Formula & System & Theory & Remark & Result \\
\hline
α-quartz SiO2(0001) with 9.7 geminal silanols per nm² & etch step (*O)SiF3 + HCl(g) + H2O(g) → *OH + H2O(g) + SiClF3(g) (HCl breaking the last Si-O back bond, with H2O as the proton's relay; once the site has reacted with 1 HF), 1.44 nm² cell & r2SCAN+rVV10 & a proton is already shared or passed in the adsorbed state & change in zero-point energy from the adsorbed reactant to the transition state 0.05 eV; zero-point correction ΔE$_{ZPE}$ to the adsorption energy of the co-adsorbed reactant pair 0.19 eV \\
bare Si(001)-2×1 surface & reaction BH3(g) → BH2* + H* (dissociative adsorption) at facing atoms of two dimer rows (bare Si and bare Si), 2.36 nm² supercell & r2SCAN+rVV10 & - & difference in zero-point energy between the transition state and the adsorbed state -0.07 eV; zero-point correction to E$_{TS}$, with the separated reactants as the zero of energy -0.01 eV; ZPE(adsorbed state before reaction) − ZPE(separated reactants) 0.06 eV \\